Calculated properties

InAlAs (81.25% In)/In0.0625Al0.625Ga0.3125As0.1875Sb0.8125 heterojunction, (001) orientation, at the in-plane lattice constant of In0.875Al0.125As / HSE06 with spin–orbit coupling / conduction-band offset (second layer minus the first layer) 1.11 eV / valence-band offset (first layer minus the second layer) -0.421 eV / calculated band gap of the first layer 0.676 eV / calculated band gap of the second layer 1.37 eV
InAs/In0.875Al0.125As0.625P0.375 heterojunction, (001) orientation, at the in-plane lattice constant of InP / HSE06 with spin–orbit coupling / conduction-band offset (second layer minus the first layer) 0.349 eV / valence-band offset (first layer minus the second layer) 0.295 eV / calculated band gap of the first layer 0.319 eV / calculated band gap of the second layer 0.963 eV
In0.375Ga0.625As0.3125P0.6875/AlP heterojunction, (001) orientation, at the in-plane lattice constant of GaAs / HSE06 with spin–orbit coupling / conduction-band offset (second layer minus the first layer) -0.355 eV / valence-band offset (first layer minus the second layer) 0.630 eV / calculated band gap of the first layer 1.61 eV / calculated band gap of the second layer 1.89 eV
CaSnO3/BiAlO3 heterojunction, (001) orientation, at the in-plane lattice constant of LSAT / a dielectric-dependent hybrid with spin–orbit coupling (remark: this method failed a lab check: barrier for electrons) / conduction-band offset (second layer minus the first layer) -1.19 eV
In0.3125Ga0.6875As0.375Sb0.625/In0.5625Al0.4375As0.5Sb0.5 heterojunction, (001) orientation, at the in-plane lattice constant of InAs / HSE06 with spin–orbit coupling / conduction-band offset (second layer minus the first layer) 0.322 eV / valence-band offset (first layer minus the second layer) 0.288 eV / calculated band gap of the first layer 0.308 eV / calculated band gap of the second layer 0.919 eV
In0.25Ga0.75As0.1875Sb0.8125/In0.4375Al0.5625As0.5Sb0.5 heterojunction, (001) orientation, at the in-plane lattice constant of GaSb / HSE06 with spin–orbit coupling / conduction-band offset (second layer minus the first layer) 0.328 eV / valence-band offset (first layer minus the second layer) 0.454 eV / calculated band gap of the first layer 0.335 eV / calculated band gap of the second layer 1.12 eV
β-Al0.5In0.25Ga1.25O3/β-AlIn0.5Ga0.5O3 heterojunction, (−201) orientation, at the in-plane lattice constant of β-Ga2O3 / a dielectric-dependent hybrid with spin–orbit coupling / conduction-band offset (second layer minus the first layer) 0.0249 eV / calculated band gap of the first layer 5.18 eV / calculated band gap of the second layer 5.13 eV
PbTiO3/K0.5Na0.5Ta0.5Sb0.5O3 heterojunction, (001) orientation, at the in-plane lattice constant of Ba0.5Pb0.5TiO3 / a dielectric-dependent hybrid with spin–orbit coupling (remark: this method failed a lab check: barrier for electrons) / conduction-band offset (second layer minus the first layer) 1.32 eV